Task: estimate the r2SCAN result for S hopping between interstitial positions in hexagonal GaN (path: the lowest for long-range travel within one plane, charge 0) (remark: a rival form or path lies close; not checked against measurements).
Answer: migration volume (positive if pressure raises the barrier) -0.5 Å³, strain derivative of the migration barrier for biaxial strain in the (001) plane (tensile positive) -24 meV/%, (∂Em/∂ε)_min over orientations, uniaxial stress along [100], tension positive -43 meV/% and max. dE_m/dε over orientations (uniaxial stress ∥ [100], tensile ε > 0) 62 meV/%

Task: estimate the RPBE result for Vac_Fe migration in bcc Fe (path: a nearest-neighbour hop) (remark: this method missed its lab check).
Answer: migration volume (positive if pressure raises the barrier) 1.3 Å³, minimum ∂Em/∂ε_biax over orientations, (110) plane, tensile strain positive -50 meV/%, strain derivative of the migration barrier for biaxial strain in the (110) plane (tensile positive), maximum over orientations 18 meV/% and change in migration barrier per unit tensile strain, uniaxial stress along [100] -4 meV/%

Task: estimate the HSE06 result for Si migration by the interstitial mechanism in C (space group Fd-3m) (path: the lowest for long-range travel, charge 0) (remark: a change of spin could lower the barrier; the same calculation in r2SCAN missed its lab check).
Answer: migration volume (positive if pressure raises the barrier) -1.4 Å³, minimum ∂Em/∂ε_biax over orientations, (001) plane, tensile strain positive 23 meV/%, strain derivative of the migration barrier for biaxial strain in the (001) plane (tensile positive), maximum over orientations 127 meV/%, (∂Em/∂ε)_min over orientations, uniaxial stress along [110], tension positive -266 meV/% and max. dE_m/dε over orientations (uniaxial stress ∥ [110], tensile ε > 0) 327 meV/%

Task: estimate the PBEsol result for Al-vacancy-assisted migration of Al-site Ge in alpha-Al2O3 (path: the lowest for long-range travel within one plane, charge -2) (remark: a rival form or path lies close; not checked against measurements).
Answer: migration volume (positive if pressure raises the barrier) 2.0 Å³, strain derivative of the migration barrier for biaxial strain in the (001) plane (tensile positive) 80 meV/%, (∂Em/∂ε)_min over orientations, uniaxial stress along [100], tension positive -16 meV/% and max. dE_m/dε over orientations (uniaxial stress ∥ [100], tensile ε > 0) 71 meV/%

Task: estimate the RPBE result for Cu migration by the vacancy mechanism in Ta (space group Im-3m) (path: the lowest for long-range travel, on Ta's site, paired with a vacancy of Ta) (remark: the same calculation in PBEsol missed its lab check).
Answer: migration volume (positive if pressure raises the barrier) 2.3 Å³, strain derivative of the migration barrier for biaxial strain in the (110) plane (tensile positive) -27 meV/% and change in migration barrier per unit tensile strain, uniaxial stress along [100] -7 meV/%

Q: What does PBEsol give for Mg migration by the interstitial mechanism in zinc-blende InP (space group F-43m) (path: the lowest for long-range travel, charge +2) (remark: the same calculation in r2SCAN missed its lab check)?
A: The migration volume (positive if pressure raises the barrier) is 2.1 Å³, the strain derivative of the migration barrier for biaxial strain in the (001) plane (tensile positive) is -8 meV/%, the (∂Em/∂ε)_min over orientations, uniaxial stress along [110], tension positive is -15 meV/% and the max. dE_m/dε over orientations (uniaxial stress ∥ [110], tensile ε > 0) is 7 meV/%.

Task: estimate the r2SCAN result for Au hopping between interstitial positions in wurtzite AlN (space group P6_3mc) (path: the lowest for long-range travel within one plane, charge -1) (remark: a rival form or path lies close; not checked against measurements).
Answer: migration volume (positive if pressure raises the barrier) 2.7 Å³, strain derivative of the migration barrier for biaxial strain in the (001) plane (tensile positive) -34 meV/%, (∂Em/∂ε)_min over orientations, uniaxial stress along [100], tension positive -35 meV/% and max. dE_m/dε over orientations (uniaxial stress ∥ [100], tensile ε > 0) 24 meV/%

Task: estimate the r2SCAN result for Mg hopping between interstitial positions in c-Si (path: the lowest for long-range travel, charge +2) (remark: this method missed its lab check).
Answer: migration volume (positive if pressure raises the barrier) 4.7 Å³, strain derivative of the migration barrier for biaxial strain in the (001) plane (tensile positive) -36 meV/%, (∂Em/∂ε)_min over orientations, uniaxial stress along [110], tension positive -42 meV/% and max. dE_m/dε over orientations (uniaxial stress ∥ [110], tensile ε > 0) 8 meV/%

Task: estimate the HSE06 result for Fe hopping between interstitial positions in β-Ga2O3 (space group C2/m) (path: the lowest for long-range travel along one line, charge +3) (remark: a rival form or path lies close; not checked against measurements).
Answer: migration volume (positive if pressure raises the barrier) -1.4 Å³

Task: estimate the r2SCAN result for O-vacancy-assisted migration of O-site N in wurtzite OZn (space group P6_3mc) (path: the lowest for long-range travel within one plane, charge +1) (remark: a rival form or path lies close; not checked against measurements).
Answer: migration volume (positive if pressure raises the barrier) 0.4 Å³, strain derivative of the migration barrier for biaxial strain in the (001) plane (tensile positive) -7 meV/% and change in migration barrier per unit tensile strain, uniaxial stress along [100] -2 meV/%

Task: estimate the HSE06 result for O-vacancy-assisted migration of O-site N in rutile GeO2 (space group P4_2/mnm) (path: the lowest for long-range travel, charge +1) (remark: a rival form or path lies close; not checked against measurements).
Answer: migration volume (positive if pressure raises the barrier) 0.1 Å³, strain derivative of the migration barrier for biaxial strain in the (001) plane (tensile positive) 41 meV/%, (∂Em/∂ε)_min over orientations, uniaxial stress along [100], tension positive -43 meV/% and max. dE_m/dε over orientations (uniaxial stress ∥ [100], tensile ε > 0) 66 meV/%

Q: What does HSE06 give for Si-vacancy-assisted migration of Si-site As in 4H-CSi (path: the lowest for long-range travel, charge +1) (remark: a change of spin could lower the barrier; a rival form or path lies close; not checked against measurements)?
A: The migration volume (positive if pressure raises the barrier) is 10.4 Å³, the strain derivative of the migration barrier for biaxial strain in the (001) plane (tensile positive) is -150 meV/%, the (∂Em/∂ε)_min over orientations, uniaxial stress along [100], tension positive is -143 meV/% and the max. dE_m/dε over orientations (uniaxial stress ∥ [100], tensile ε > 0) is 107 meV/%.

Task: estimate the PBEsol result for Ga migration by the vacancy mechanism in Mo (space group Im-3m) (path: the lowest for long-range travel, on Mo's site, paired with a vacancy of Mo) (remark: this method missed its lab check).
Answer: migration volume (positive if pressure raises the barrier) -0.3 Å³, minimum ∂Em/∂ε_biax over orientations, (110) plane, tensile strain positive -46 meV/%, strain derivative of the migration barrier for biaxial strain in the (110) plane (tensile positive), maximum over orientations 54 meV/%, (∂Em/∂ε)_min over orientations, uniaxial stress along [100], tension positive -18 meV/% and max. dE_m/dε over orientations (uniaxial stress ∥ [100], tensile ε > 0) 14 meV/%

Task: estimate the HSE06 result for Ga hopping between interstitial positions in m-O2Zr (path: the lowest for long-range travel along one line, charge +1) (remark: a rival form or path lies close; not checked against measurements).
Answer: migration volume (positive if pressure raises the barrier) 8.5 Å³, strain derivative of the migration barrier for biaxial strain in the (001) plane (tensile positive) 46 meV/% and change in migration barrier per unit tensile strain, uniaxial stress along [100] 75 meV/%

Task: estimate the RPBE result for Nb-vacancy-assisted migration of Nb-site Co in body-centered cubic Nb (path: the lowest for long-range travel) (remark: an unconfirmed saddle; the same calculation in PBEsol missed its lab check).
Answer: migration volume (positive if pressure raises the barrier) 3.2 Å³, minimum ∂Em/∂ε_biax over orientations, (110) plane, tensile strain positive -38 meV/%, strain derivative of the migration barrier for biaxial strain in the (110) plane (tensile positive), maximum over orientations 4 meV/% and change in migration barrier per unit tensile strain, uniaxial stress along [100] -10 meV/%

Task: estimate the r2SCAN result for S hopping between interstitial positions in GaInO4Zn (space group P2/m) (with its cations ordered, path: the lowest for long-range travel along one line, charge 0) (remark: a rival form or path lies close; not checked against measurements).
Answer: migration volume (positive if pressure raises the barrier) 1.2 Å³, strain derivative of the migration barrier for biaxial strain in the (001) plane (tensile positive) 62 meV/% and change in migration barrier per unit tensile strain, uniaxial stress along [100] 144 meV/%